We ran r2SCAN ΔSCF on Y incorporated on the Al sublattice neighboring Mg incorporated on the Al sublattice in w-AlN (charge -1, atom: Y with 5 N at 2.12 to 2.90 Å, part of the defect) (remark: such values missed their lab check, which had only other elements) and found that its Y 3d XPS chemical shift vs. Y on the Al site (q = 0) is -0.66 eV, its Y 3d initial-state CLS vs. Y_Al (q = 0) is -0.65 eV and its core-hole screening contribution to the Y 3d binding-energy shift with respect to substitutional Y_Al with charge 0 is -0.01 eV.